Q: What does DFT (PBEsol) give for TlGaPAs (Pmm2)?
A: The cell length a is 4.080 angstrom, the cell parameter along the b axis is 4.122 angstrom, the lattice parameter c is 5.893 angstrom, the ρ is 6.366 g/cm3 and the avg. NN distance rNN is 2.467 angstrom.